First-principles data

Compound & Case & Method & Remark & A$_{iso}$(¹⁷⁷Hf) [MHz] & ¹⁷⁷Hf anisotropic hyperfine parameter b (A∥ = a + 2b) [MHz] \\
\hline
m-HfO$_2$ & tin incorporated on the hafnium sublattice adjacent to an oxygen interstitial (Sn$_{\mathrm{Hf}}$–O$_{\mathrm{i}}$), charge +1, spin 1/2, about C1 symmetry, nucleus: Hf with 8 O at 2.09 to 2.27 Å, 2.16 Å from the atom with the most spin & PBEsol on HSE06 geometries & the isotropic part lacks core polarization & -12.5 & -0.35 \\